Pb$_8$Zr$_7$TcO$_{24}$ in R3, No. 146 | HSEsol | calculated bandgap energy: 3.08 eV
parawollastonite (CaSiO3) in P21/c | hybrid DFT (HSE06) | calculated bandgap energy: 6.71 eV
Zr$_2$Si$_2$AsTe in P4mm, No. 99 | DFT (r2SCAN) | calculated bandgap energy: 0.00 eV
BiTaSe$_2$ in P$\bar{6}$m2, No. 187 | r2SCAN+rVV10 | calculated bandgap energy: 0.00 eV